[rev-vdW-DF2] H atom adsorbed on Ru–Si-terminated CsCl-structured RuSi(110) bearing 7.2 Cl/nm², 0.97 nm² cell: smallest bond length between H of the adsorbate and Ru of the surface = 1.67 angstrom, smallest bond length between H of the adsorbate and Si of the surface = 1.87 angstrom